Calculated properties

DFT (r2SCAN) predicts that an O atom (bonded to 3 Ga; 2.57 Å from the defect) at an O vacancy (charge +2; the missing O was bonded to 2 Ga and 2 Zn; nearest metals Zn at 2.1 Å, Ga at 2.3 Å, Ga at 2.4 Å, Zn at 2.4 Å and Ga at 2.9 Å) in amorphous InGaZnO4 of low density (5.53 g/cm³) (remark: such values missed their lab check; a learned potential made the glass) has a quadrupole coupling C_Q of ¹⁷O of 6.40 MHz and a field-gradient asymmetry η of 0.26.